DFT-LDA run on Ti4Ir7Ge6 (space group Im-3m), neutral Ge-on-Ir antisite (6-fold site), 34-atom cell, from the pure elements (remark: doubtful: it includes the strain energy of another functional's geometry) finished: defect formation enthalpy ΔH_f = 4.28 eV